According to r2SCAN+rVV10, CaAgO₂ (Cmme) has a N(E) within ~0.4 eV of E_F of 0.207 states/eV per atom.
At the r2SCAN meta-GGA level, Mo5B2Si (I4/mcm) (+1.2% biaxial strain in the (001) plane) shows a N(E) within ~0.4 eV of E_F of 0.597 states/eV per atom, an E_strained − E_unstrained of 5.735 meV per atom and a ⟨σ_∥⟩ (tension positive) of 5.693 GPa.
At the DFT-LDA level, Fe₃Co₂Ni (P2/m) (ε_biax = +2% in the (100) plane, all other strains zero) shows a N(E) within ~0.4 eV of E_F of 0.981 states/eV per atom, a spin polarisation near the Fermi level of -64.91 % and a largest on-site spin moment of 2.759 μ_B.
At the DFT (PBE) level, HfZr5N6 (P-6m2) (-2.4% biaxial strain in the (11-20) plane) shows a N(E) within ~0.4 eV of E_F of 0.244 states/eV per atom, an E_strained − E_unstrained of 25.40 meV per atom and a ⟨σ_∥⟩ (tension positive) of -14.27 GPa.
According to DFT (PBE), HfZr₂NbO₈ (Pmm2) (under uniaxial strain of +3% in the [100] direction) (remark: doubtful) has a N(E) within ~0.4 eV of E_F of 0.257 states/eV per atom.
At the DFT (PBEsol) level, Ba₂CaNb₃O₉ (Cmmm) (+2% [100] uniaxial strain, lateral dimensions fixed) shows a N(E) within ~0.4 eV of E_F of 0.243 states/eV per atom, an E_strained − E_unstrained of 4.866 meV per atom and a uniaxial stress (tension positive) of 5.781 GPa.
According to r2SCAN meta-GGA, B₇N₄P₃ (R3m) (under biaxial strain of +0.75% in the (0001) plane) has a N(E) within ~0.4 eV of E_F of 0.029 states/eV per atom.
At the DFT (PBEsol) level, Au₂PdIn₃Sn₆ (Cm) (ε_biax = +1.5% in the (100) plane, all other strains zero) shows a N(E) within ~0.4 eV of E_F of 0.438 states/eV per atom, an E_strained − E_unstrained of 4.385 meV per atom and a ⟨σ_∥⟩ (tension positive) of 1.820 GPa.